DFT results

With LAK, we obtain for Y4SbP2Bi (P4/mmm) (remark: doubtful: it includes the strain energy of another functional's geometry) a formation energy from the elements of -1.3 eV/atom.
Calculations on the magnesium palladium aluminum germanide Mg<sub>3</sub>PdAl<sub>3</sub>Ge<sub>2</sub> (P-62m, #189) with GGA-PBEsol yield a formation energy from the elements of -0.4 eV/atom.
Calculations on intermetallic MgRh<sub>3</sub>In<sub>2</sub> (P-3m1, #164) with r2SCAN+SOC yield a formation energy from the elements of -0.6 eV/atom.
With r²SCAN, we obtain for intermetallic TiIrAu (C2/m, #12) a formation energy from the elements of -0.6 eV/atom.
Calculations on the titanium gold gallium carbide Ti<sub>4</sub>AuGaC<sub>2</sub> (P-6m2, #187) with vdW-DF2 (remark: doubtful: it includes the strain energy of another functional's geometry) yield a formation energy from the elements of -0.7 eV/atom.
Calculations on GeSe (Imm2) with r²SCAN yield a formation energy from the elements of -0.1 eV/atom. As measured, GeSe (Pnma) has a formation enthalpy of -50.3 kJ/mol (298.15 K, fluorine combustion calorimetry).
With r²SCAN, we obtain for Zn<sub>2</sub>Lu<sub>2</sub>AlGaSe<sub>2</sub>Te<sub>6</sub> (P1, #1) a formation energy from the elements of -0.8 eV/atom.
Calculations on intermetallic Ca<sub>3</sub>Pd<sub>2</sub>Au (P4/mmm, #123) with GGA-PBEsol yield a formation energy from the elements of -0.7 eV/atom.
With GGA-PBEsol, we obtain for the strontium lutetium fluoride SrLuF<sub>5</sub> (C2/c, #15) a formation energy from the elements of -4.0 eV/atom.
With PET-OMAD-S (machine-learned potential), we obtain for intermetallic Y<sub>2</sub>Pt<sub>2</sub>Sn (P4/mbm, #127) a formation energy from the elements of -1.1 eV/atom.
Calculations on the hafnium iridium silicide Hf<sub>2</sub>IrSi<sub>2</sub> (P4/mbm, #127) with GGA-PBEsol yield a formation energy from the elements of -1.0 eV/atom.
With mBEEF, we obtain for the lanthanum lutetium aluminum oxide LaLu<sub>2</sub>AlO<sub>6</sub> (Pmn2<sub>1</sub>, #31) (remark: doubtful: it includes the strain energy of another functional's geometry) a formation energy from the elements of -3.5 eV/atom.